unsupported (011) nanosheet comprising 8 cationic layers of orthorhombic Pca21-Hf0.5Zr0.5O2, [001] polar axis, Hf and Zr on alternating atomic planes, adsorption of 1 H2O per face plus transfer of 1 H⁺ from the positive to the negative face in each 37 Å² cell / r2SCAN+rVV10 (remark: not checked against measurements) / surface stress along the cell's 5.25 Å edge (positive if tensile) -0.39 N/m / surface stress perpendicular to the cell's 5.25 Å edge (positive if tensile) 1.84 N/m / magnitude of the shear surface stress along the cell's 5.25 Å edge 0.26 N/m
isolated slab with 8 metal-atom layers built from bulk P21/c HfO2 in the (110) orientation, double-sided HF adsorption, 1 per side per 38 Å² cell / r2SCAN+rVV10 (remark: not checked against measurements) / surface stress along the cell's 5.25 Å edge (positive if tensile) -1.33 N/m / surface stress perpendicular to the cell's 5.25 Å edge (positive if tensile) 0.70 N/m / magnitude of the shear surface stress along the cell's 5.25 Å edge 0.07 N/m